Calculated properties

At the DFT (PBEsol) level, Y6Zn4GaSn (C2/m) shows a lowest q = 0 optical phonon frequency ν_opt (minus sign if imaginary) of 64.97 1/cm.
At the PET-OMat-S (machine-learned potential) level, Mn5Pt (Cmmm) shows a formation energy from the elements of -0.1 eV atom⁻¹.
According to rev-vdW-DF2, Pt8NiPd (P4/m) has a DOS within ~0.2 eV of EF of 1.723 states/eV per atom, a spin polarization ratio near the Fermi energy of -15.56 % and a largest local magnetic moment (spin contribution) of 0.660 μ_B.
According to N12, ordered Hf0.2Ti0.8Se2 (P-3m1) has a DOS within ~0.4 eV of EF of 0.382 states/eV per atom.